Crystal	Symmetry	Case	Theory	Remark	Result
ordered GeS1.5Se0.5	#8	phosphorus-for-sulfur substitution (P_S) (site 2 of 3), 16.7% P doping	r2SCAN+rVV10	-	total magnetization of the cell 1 μB; max. atomic spin moment m_s 0.414 μB
Mg2SiO4	#164	gold-for-silicon substitution (Au_Si), 1 of 6 replaced	DFT-r2SCAN	-	total magnetization of the cell 1 μB; max. atomic spin moment m_s 0.654 μB
ordered Ga0.25Al0.75N	#121	neutral aluminum-site vacancy (V_Al) (site 1 of 2), 40-atom supercell	PBEsol+SOC	-	total magnetization of the cell 2.999 μB; max. atomic spin moment m_s 0.422 μB; maximum absolute site-resolved orbital moment m_orb 0.000 μB
KAgRuF6	#149	neutral fluorine self-interstitial (F_i), 27-atom supercell	DFT-PBEsol	-	total magnetization of the cell 7 μB; max. atomic spin moment m_s 1.399 μB
Na4MgSi2Se6	#5	indium-for-silicon substitution (In_Si), 1 of 4 replaced	HLE16	-	total magnetization of the cell 0.997 μB; max. atomic spin moment m_s 0.128 μB
beta-Al2TiO5	-	chromium-for-aluminum substitution (Cr_Al), 12.5% Cr doping	DFT-PBEsol	-	total magnetization of the cell 3 μB; max. atomic spin moment m_s 2.342 μB
β-InSe	-	beryllium-for-selenium substitution (Be_Se), 1 of 16 replaced	HSE06+D3(BJ)	doubtful	total magnetization of the cell 0.500 μB; max. atomic spin moment m_s 0.095 μB
RaHfO3	Pm-3m	neutral Ra-on-Hf antisite, 35-atom cell	DFT-r2SCAN	-	total magnetization of the cell 1.998 μB; max. atomic spin moment m_s 0.325 μB
Ge4Si7C	#146	neutral silicon-site vacancy (V_Si) (site 2 of 5), 24-atom supercell	DFT (LDA)	doubtful: the moment doesn't fit the electron count, so bands are partly filled on this k-mesh	total magnetization of the cell 0.509 μB; max. atomic spin moment m_s 0.260 μB
CuInGa4Se8	#111	arsenic-for-selenium substitution (As_Se) (next to 1 Cu and 2 Ga), 1 of 16 replaced	AM05	doubtful	total magnetization of the cell 0.309 μB; max. atomic spin moment m_s 0.087 μB
CsLiMnTe2	#119	copper-for-manganese substitution (Cu_Mn), 1 of 5 replaced	DFT-PBEsol	not the ground state	total magnetization of the cell 19 μB; max. atomic spin moment m_s 4.188 μB
scheelite-type GdVO4	-	sulfur-for-oxygen substitution (S_O), 1 of 16 replaced	optPBE-vdW	-	total magnetization of the cell 28 μB; max. atomic spin moment m_s 6.772 μB
Sr2ScRuO6	C2/m	neutral Sr vacancy, 30-atom cell	TASK	not the ground state	total magnetization of the cell 7 μB; max. atomic spin moment m_s 1.749 μB
InAl7N8	Cm	neutral Al vacancy (site 2 of 5), 32-atom cell	DFT-r2SCAN	-	total magnetization of the cell 3 μB; max. atomic spin moment m_s 0.614 μB
LiGaI4	#82	mercury-for-gallium substitution (Hg_Ga), 1 of 5 replaced	DFT-r2SCAN	-	total magnetization of the cell 1 μB; max. atomic spin moment m_s 0.125 μB
LiNbO3-type ZnSnO3	-	rhenium-for-zinc substitution (Re_Zn), 1 of 8 replaced	DFT (LDA)	-	total magnetization of the cell 3 μB
Mg3Nb6O11	#164	tungsten-for-magnesium substitution (W_Mg) (6-fold site), 1 of 6 replaced	DFT-PBEsol	doubtful: the moment doesn't fit the electron count, so bands are partly filled on this k-mesh	total magnetization of the cell 2.105 μB; max. atomic spin moment m_s 0.787 μB
La3SbO3	#2	germanium-for-antimony substitution (Ge_Sb), 1 of 4 replaced	DFT-r2SCAN	doubtful	total magnetization of the cell 0.333 μB; max. atomic spin moment m_s 0.117 μB
ordered Ga0.75Al0.25P0.375As0.625	#6	neutral arsenic-site vacancy (V_As) (site 2 of 5), 32-atom supercell	DFT-r2SCAN	doubtful: the moment doesn't fit the electron count, so bands are partly filled on this k-mesh	total magnetization of the cell 0.555 μB; max. atomic spin moment m_s 0.112 μB
K2PdO2	#36	barium-for-potassium substitution (Ba_K) (18-fold site), 1 of 12 replaced	DFT-r2SCAN	-	total magnetization of the cell 1 μB; max. atomic spin moment m_s 0.329 μB
Ga2Al2NP3	R3m	neutral P vacancy (next to 1 Al and 3 Ga), 32-atom cell	r2SCAN+D4	doubtful	total magnetization of the cell 0.250 μB; max. atomic spin moment m_s 0.028 μB
orthorhombic BaSi2	#62	gold-for-silicon substitution (Au_Si) (site 1 of 3), 1 of 32 replaced	DFT-r2SCAN	-	total magnetization of the cell 1 μB; max. atomic spin moment m_s 0.103 μB
rock-salt PbSe	#225	rhodium-for-lead substitution (Rh_Pb), 1 of 16 replaced	SOGGA11-X	-	total magnetization of the cell 0.998 μB; max. atomic spin moment m_s 0.886 μB
ordered In0.375Al0.625N	#8	lead-for-aluminum substitution (Pb_Al) (site 4 of 5), 1 of 10 replaced	DFT (LDA)	doubtful	total magnetization of the cell 0.330 μB; max. atomic spin moment m_s 0.065 μB